Simulation summary

Crystal & Space group & Case & Functional & Remark & Result \\
\hline
zinc-blende indium monoantimonide & F-43m, no. 216 & Sn-for-Sb substitution & r2SCAN+rVV10 & - & net atomic charge of Sn from Bader analysis, defect charge state 0 -0.21 e; net atomic charge of Sn from Bader analysis, defect charge state -1 -0.24 e \\
otherwise Cl-covered Si(001)-(2×1) with SB steps (rebonded) & - & reaction Cl* + H* → HCl(g) (recombinative desorption) at two neighbouring rebonded atoms at a step's foot (Si-Cl and Ge-H), in-plane supercell area 4.73 nm² & rev-vdW-DF2//r2SCAN+rVV10 & r2SCAN+rVV10 missed its lab check on barriers; the saddle may be that of another motion & activation energy barrier (Ea) 2.07 eV; barrier for the back reaction of the adsorbed products 0.08 eV; overall reaction barrier, maximum energy rise from any state to a subsequent state, including product desorption 2.69 eV \\
gaseous ScCl3(NCMe) & - & name: (acetonitrile)trichloroscandium & PBE0-D3(BJ)//ωB97X-D3(BJ) & not checked against measurements & vertical ionization potential 10.10 eV; IE_ad 9.56 eV; EA (vertical) 0.46 eV; adiabatic EA 1.44 eV; E(neutral) − E(anion) at the anion's equilibrium geometry 2.96 eV \\
bare monoclinic HfO2(-111) & - & C atom (in C4H12NSi; bonded to N and 3 C) of reacted SiH2(NHtBu)2 (split into C4H12NSi (on Hf and O) and C4H10N (on Hf)), coverage 0.76 per nm² & r2SCAN on r2SCAN+rVV10 geometries & other products may be lower & ground-state q_Bader(C) 0.37 e; atoms-in-molecules (AIM) charge on C with the core vacancy present and its charge counted -0.71 e; increase in the adsorbate's Bader electron population with the core hole (an overestimate of the charge transfer) 0.15 \\
the reaction Ru(EtCp)* → Ru(cyclo[C(CHCH3)CHCHCHCH])* + H* on Ru/Si-terminated CsCl-type RuSi(110) & - & - & harmonic transition-state theory on r2SCAN+rVV10//rev-vdW-DF2 & the same calculation in rev-vdW-DF2 missed its lab check on barriers & log10(kf/s⁻¹) at 200 °C 1.7; log10(kf/s⁻¹) at 300 °C 3.6; log10(kf/s⁻¹) at 400 °C 5.0; log₁₀(k_−1/s⁻¹), reverse step, per site with θ = 1 for each reacting adsorbate, T = 300 °C 7.9 \\
2×1 H/Ge(001) surface with one B atom dimerized with the first atom & - & reaction H* + H* → H2(g) (recombinative desorption) at neighbouring atoms of two dimers in one row (Ge-H and Ge-H), no B–H bond, A = 2.56 nm² & transition-state theory on RPBE//r2SCAN+rVV10 & r2SCAN+rVV10 missed its lab check on barriers & lg(k/s⁻¹) at 300 °C 2.0; lg(k/s⁻¹) at 400 °C 3.7; lg(k/s⁻¹) at 500 °C 4.9 \\
W(C5H5)(CO)3H crystal & - & P21/c phase, molecular solid, 4 formula units in each primitive cell & rev-vdW-DF2 & this method missed its lab check on differences between like compounds; melting and decomposition are ignored; this method overstates metal-organics' vapor pressures, on average over tenfold; this functional's sublimation energies depend on the pseudopotentials & log10(p_vap/Pa) at 25 °C 0.4; log10(p_vap/Pa) at 75 °C 2.6; log10(p_vap/Pa) at 125 °C 4.2; T_sub(P_vap = 1 Torr) 336 K \\
hydrogenated amorphous silicon nitride (SiN:H) with 20% H (modelled as Si44N62H26) & - & reaction Si-H + HF → Si-F + H2 of one molecule with one Si-H bond, at one 1.48 Å bond picked for a low transition state, with the attacked Si bonded to H at 1.48, N at 1.69, N at 1.72 and N at 1.78 Å, and the leaving H to 1 Si, with the molecule beside it, before it reacts & r2SCAN+rVV10 & the glass is a bond-switching model & net Bader charge of the silicon atom under attack 3.00 e; partial charge (Bader) on the leaving H -0.68 e; AIM charge on the fluorine atom from the reactant molecule -0.80 e; Bader charge on the transferred H atom 0.70 e \\
a single Sb adatom on Ag(111) & - & - & transition-state theory on RPBE with r2SCAN+rVV10's prefactor & the same calculation in r2SCAN+rVV10 missed its lab check on barriers; only a scale, as the barrier is under 3 kT & hopping rate per path in the easiest direction at 25 °C 2e+11 s⁻¹; hopping rate per path in the easiest direction at 100 °C 3.1e+11 s⁻¹; hopping rate per path in the easiest direction at 250 °C 5e+11 s⁻¹; hopping rate per path in the easiest direction at 400 °C 6.5e+11 s⁻¹ \\
SiOCH, modeled as methylated amorphous SiO2 with 2.8 Si-CH3 and 1.4 OH per nm² & - & reaction O-H* + Ru(EtCp)2 → O-Ru(EtCp)* + EtCpH (Ru(EtCp)2 = bis(ethylcyclopentadienyl)ruthenium) at a full inhibitor layer of (dimethylamino)dimethyl(3,3,3-trifluoropropyl)silane (bound by SiMe2(C2H4CF3)(NMe2) + H* → SiC5H10F3* + C2H7N; 0.7 per nm²), 10 Pa gas pressure, 1.45 nm² cell & transition-state theory on rev-vdW-DF2//r2SCAN+rVV10 & not checked against measurements; an unconfirmed saddle; includes a rearrangement of the surface; one patch of a glass that a learned potential made; the slab may have a lower form; with estimated vibrations & Ea(from adsorbed state, 250 °C) in the Arrhenius rate law 2.44 eV; decadic logarithm of the rate coefficient in s⁻¹ for reaction out of the adsorbed state at 250 °C -10.3; log kb (base 10, backward reaction, s⁻¹) at 250 °C 6.5; log10 of the reactive sticking probability at 250 °C -23.6 \\
amorphous Ga2O3 (a-Ga2O3) & - & O atom (bonded to 3 Ga; 2.55 Å from the defect) at an O vacancy (charge 0; the missing O was bonded to 3 Ga; nearest metals Ga at 1.1 Å, Ga at 1.7 Å, Ga at 2.6 Å, Ga at 3.1 Å and Ga at 3.5 Å) & r2SCAN & such values missed their lab check; a learned potential made the glass & C_Q(¹⁷O) 5.46 MHz; asymmetry parameter of the nuclear quadrupole interaction 0.22 \\
amorphous Al2O3 surface with OH at an areal density of 7.2 nm⁻² & - & N atom (bonded to H and 2 C, and to Al of the surface) of intact adsorbed HNEt2, surface coverage 0.90 nm⁻² & r2SCAN ΔSCF on r2SCAN+rVV10 geometries & one small patch, and a learned potential made the glass; the surface is metastable, as it has a lower form & binding energy Eb of the nitrogen 1s level with respect to the vacuum level of the surface without adsorbates (calibrated to one measured line) 405.64 eV \\
ZrO2 (polar orthorhombic, No. 29) doped with Y on 12.5% of cation sites and F on 6.25% of anion sites & - & at zero stress, single quasirandom Zr28Y4O60F4 supercell without domain walls, tensor axes: 1 long axis, 3 along P (P = 0 in fluorite) & LDA & not checked against measurements & piezoelectric coefficient d33 -3.1 pm/V; piezoelectric coefficient d31 -0.2 pm/V; piezoelectric coefficient d32 -2.3 pm/V; piezoelectric coefficient d15 -1.1 pm/V; piezoelectric coefficient d24 8.9 pm/V; piezoelectric strain coefficient d33,f of a laterally clamped film, along c -4.07 pm/V \\
an O vacancy in a stack of amorphous Ta2O5 between TiN(001) electrodes & - & 7.4 Å from the electrode's outer plane at interface 1, in the amorphous Ta2O5, at a site bonded to 2 Ta, 8.6×10¹³ per cm² & r2SCAN & one site in one model & number of electrons transferred from the defect to the electrode (Bader) 0.01; shortest cross-vacancy Ta-Ta distance 3.95 angstrom \\
0.5 ML O(3-fold hollow)/Mo(110)-(2×1) & - & surface Mo atom (bonded to 2 O and 10 Mo, and to N of the adsorbate; 0.9 Å below the adsorbate-free surface's top heavy atom) beside adsorbed atomic N, surface coverage 0.89 nm⁻² & r2SCAN+rVV10 & - & smallest bond length d(Mo–O) 1.98 angstrom; longest Mo–O bond length 2.11 angstrom; smallest bond length d(Mo–Mo) 2.68 angstrom; longest Mo–Mo bond length 3.42 angstrom; Mo–N bond length to the adsorbate 2.05 angstrom \\
the reaction CH3CH2CH2CH* → CH3CH2CH2C* + H* on Ni/Si-terminated NiSi(010) (axes b < a < c) & - & - & optB88-vdW//rev-vdW-DF2 & not checked against measurements & reaction energy with each species adsorbed separately 0.21 eV \\
gas-phase reaction OsCp2 + HF → OsCpF + CpH & - & - & PBE0-D3(BJ) & - & absolute wavenumber of the transition state's imaginary normal mode 991 1/cm; r‡(F···H), breaking 1.157 angstrom; r‡(Os···C), breaking 2.920 angstrom; forming C-H bond length in the transition state 1.384 angstrom; forming Os-F bond length in the transition state 2.123 angstrom \\
Si28B6P4O75 glass (a borophosphosilicate with Si, B and P in the atomic proportions 14:3:2) & - & one Ar atom, at one cell's bottleneck, in a ring of 5 Si, 1 B, 1 P and 7 O atoms, centred 2.24 Å from the nearest atom of the undisturbed glass, closest contact Ar to B 2.65 Å & r2SCAN+rVV10 & the glass is a bond-switching model & jump distance 7.9 angstrom; net displacement of the most displaced host atom in the barrier-crossing event 0.1 angstrom; single-hop migration barrier from the shallower site (coarser settings) 1.06 eV; ΔE‡ for that one hop from the deeper to the shallower site (coarser settings) 1.08 eV \\
gas-phase reaction Ni(dmap)2 + H2O → Ni(OH)(dmap) + Hdmap & - & dmap: 1-dimethylamino-2-propoxo & r2SCAN-D4//PBE0-D3(BJ) & not checked against measurements; the saddle lies below the separated products; a ground state's spin is unsure; the products need a change of spin; the barrier from the reactants' complex may be much higher & single-step enthalpy barrier at 298 K from separated reactants 31.6 kJ/mol \\
SiN(CH3)2 on Si-terminated NbSi2(10-12) & - & - & r2SCAN+rVV10//rev-vdW-DF2 & the same calculation in rev-vdW-DF2 missed its lab check & energy of formation from CH4(g), NH3(g), SiH4(g) and H2(g) 0.64 eV \\
single gas-phase pair of neutral B and P atoms & - & lowest state found, referenced to the free atoms & scalar-relativistic r2SCAN & not checked against measurements & interatomic potential at 0.7 Å 82.11 eV; interatomic potential at 0.8 Å 53.49 eV; interatomic potential at 0.9 Å 34.71 eV; interatomic potential at 1 Å 21.33 eV; interatomic potential at 1.1 Å 11.81 eV; interatomic potential at 1.2 Å 5.389 eV \\
amorphous mixed oxide of indium, gallium and zinc in the atomic proportions 1:4:1 & - & Ga atom (neighbours O at 1.78, 1.82 and 1.83 Å; nearest metal Ga at 3.18 Å; 2.06 Å from the defect) at an O vacancy (charge +1; the missing O was bonded to 3 Ga; nearest metals Ga at 1.7 Å, Ga at 2.1 Å, Ga at 2.4 Å, Ga at 3.4 Å and In at 3.6 Å) & HSE06 on r2SCAN geometries & not checked against measurements; a learned potential made the glass; this method's Ga and In couplings were 30 to 70% too small in two measured radicals; the isotropic part lacks core polarization; this form is never the stable one in HSE06 & ⁶⁹Ga Fermi-contact hyperfine constant 814 MHz; smallest-magnitude principal value of the ⁶⁹Ga hyperfine tensor 773 MHz; intermediate-magnitude principal component of the gallium-69 hyperfine interaction 774 MHz; ⁶⁹Ga hyperfine coupling Azz (largest-magnitude principal value) 894 MHz \\
O vacancy in the vicinity of the a-InGaZnO4/a-SiO2 interface (model no. 2) & - & z = 5.2 Å into a-InGaZnO4 (z = 0 at interface 1), bonding neighbors: 1 Ga, 1 In, 2 Zn & TASK & one site in one model; a metastable level in HSE06; not converged with the cell's size; the same calculation in HSE06 missed its lab check & thermodynamic charge-state transition energy (+1/0) measured from the valence band top of amorphous InGaZnO4 1.25 eV \\
V_O near the interfaces of SiO2 on polar-terminated GaN & - & interface 1 between GaN (Ga face, (0001)) and amorphous SiO2, 3.6 Å into the SiO2, 2 Si nearest neighbours & TASK & one site in one model; shallow levels aren't counted; a nearby site is lower; a lower state of another sort isn't counted & energetically favoured charge state with EF at the top of the GaN valence band 2 e; lowest-energy charge state with the Fermi level at the GaN CBM 0.00 e \\
sublimation Al2(C8H15N2)2(Me)4(s) → Al2(C8H15N2)2(Me)4(g) (C8H15N2 has SMILES CC(C)(C)N=C1CCC[N-]1) & - & P21/c phase, molecular solid, 4 formula units in each primitive cell & r2SCAN+rVV10//rev-vdW-DF2 & the same calculation in rev-vdW-DF2 missed its lab check on differences between like compounds & static sublimation energy without vibrational contributions 151.6 kJ/mol; ΔH_subl at 298 K (est., static energy less 2RT) 146.6 kJ/mol \\
the aqueous oxidation of the Si-Si bond of SiF3-SiH3 (a cluster model of silicon) by HO2⁻ & - & 3 further explicit waters, etchant at 1 mol/L, multistep oxidation & ωB97M-V/SMD//B3LYP-D4 & this method missed its lab check; in ωB97M-V/SMD it lies below a neighboring minimum, so is no barrier from that side & Gibbs energy ΔG at 25 °C of transition state 2 (2 hydrogen transfers) referenced to infinitely separated reactants 7.9 kJ/mol; ΔG(TS4) vs. separated reactants (Si–O cleavage, 25 °C) -37.9 kJ/mol \\
amorphous mixed oxide of indium, gallium and zinc in the atomic proportions 5:1:6 & - & O atom (neighbours In at 2.05 Å (which has 3 O), In at 2.08 Å (5 O), In at 2.22 Å (6 O); 3.63 Å from the defect) at an O vacancy (charge +1; the missing O was bonded to 2 In and 2 Zn; nearest metals In at 2.0 Å, Zn at 2.1 Å, In at 2.2 Å, Zn at 2.6 Å and Ga at 3.6 Å) & HSE06 on r2SCAN geometries & not checked against measurements; a learned potential made the glass; this form is never the stable one in HSE06 & ¹⁷O a_iso -34.0 MHz; principal ¹⁷O hyperfine coupling constant of smallest magnitude -21.4 MHz; intermediate-magnitude principal component of the oxygen-17 hyperfine interaction -22.0 MHz; principal ¹⁷O hyperfine coupling constant of largest magnitude -58.7 MHz \\
amorphous Ga-Zn oxide (Ga:Zn = 5:1) & - & O atom (bonded to 2 Ga and 1 Zn at 1.84 to 2.03 Å) (the lower in coupling of 2 such), defect-free, quenched sample 2 & r2SCAN & such values missed their lab check; a learned potential made the glass; the sign means little, as η is near 1 & C_Q(¹⁷O) -5.32 MHz; asymmetry parameter of the nuclear quadrupole interaction 0.97 \\
reaction ScCp2Cl(g) + 4 Al(C2H5)3(g) → Al3Sc(s) + AlCl(g) + 2 CpH(g) + 12 C2H4(g) + 5 H2(g) & - & - & ωB97M(2) with measured sublimation enthalpies and rev-vdW-DF2's formation energy of the solid & the same calculation in ωB97M-V missed its lab check & ΔH_rxn(298 K) 13.01 eV \\
transition state of the gas-phase protolysis Rh(Me-amd)(CO)2 + CH3OH → Rh(CH3O)(CO)2 + HMe-amd & - & singlet path; HMe-amd: N,N'-dimethylacetamidine, Me-amd: N,N'-dimethylacetamidinate & ωB97X-D3(BJ) & - & imaginary frequency magnitude 109 1/cm; Hirshfeld partial charge summed over the first reactant's atoms -0.01 e \\
reaction [Ru(H2O)6]³⁺ + NH2OH ⇌ [Ru(NH2OH)(H2O)5]³⁺ + H2O in aqueous solution & - & ligand, in any protonation state: hydroxylamine & r2SCAN-D4/SMD//B3LYP-D4 with no outer waters & the same calculation in ωB97M-V/SMD missed its lab check; the method's mean absolute error on like measurements is 8.8 log units & decadic logarithm of the complexation constant at 25 °C 11.6 \\
OH-terminated a-WO3 (4.1 OH/nm²) as a model for tungsten native oxide & - & full inhibitor layer of aniline (bound by aniline + OH* → C6H6N* + H2O), supercell area 1.46 nm², surface density 2.7 molecules per nm² & r2SCAN+rVV10 & this method missed its lab check on layers' densities and losses; one patch of a glass that a learned potential made; this layer may not form & total reaction energy of the layer divided by its number of molecules 0.00 eV; ΔEr of re-attaching the weakest-held molecule 0.18 eV \\